{"compound": "Sc4Mg5In intermetallic", "space_group": "#12", "method": "r2SCAN meta-GGA", "J_s [T]": 0.015, "P(E_F) [%]": 8}
{"compound": "scandium gallium aluminum sulfide ScGaAl2S6", "space_group": "#15", "method": "r2SCAN meta-GGA", "effective mass of holes at 18° to the a-axis [m0]": 0.62, "hole effective mass at 18° from the c* axis [m0]": 2.5, "hole mass along the b-axis [m0]": 9.3}
{"compound": "V5Se2S2", "space_group": "C2/m", "method": "r2SCAN meta-GGA", "3d orbital population per V atom (occupied states)": 3.9, "centroid of the occupied V 3d PDOS (E_F = 0) [eV]": -2.11, "4p orbital population per Se atom (occupied states)": 4.6, "centroid of the occupied Se 4p PDOS (E_F = 0) [eV]": -4.69, "3p orbital population per S atom (occupied states)": 4.7, "centroid of the occupied S 3p PDOS (E_F = 0) [eV]": -5.28}
{"compound": "Mo2Ni", "space_group": "I4/mmm", "method": "r2SCAN meta-GGA", "wavelength of the reflectance dip [nm]": 470, "dip reflectance [%]": 61}